Simulation summary

Crystal; Symmetry; Case; Theory; Largest wavenumber from the one-atom partial Hessian (rest of the lattice frozen) [cm⁻¹]; Middle principal Einstein frequency of the atom with the rest of the lattice held fixed [cm⁻¹]; Einstein wavenumber along the softest principal axis (all other atoms fixed) [cm⁻¹]
quartz (silicon dioxide); #154; defect pair of a Ga-on-Si substitution and a P-on-Si substitution, charge 0, C1 symmetry, atom: the defect's P, with 4 O as neighbours; DFT (r2SCAN); 830; 728; 723
monoclinic zirconium dioxide; #14; defect pair of a Ga-on-Zr substitution and a N-on-O substitution, charge +2, at a 3-fold site of O, C1 symmetry, atom: the defect's N, with 2 O, 1 Ga and 1 Zr as neighbours; DFT (r2SCAN); 817; 638; 553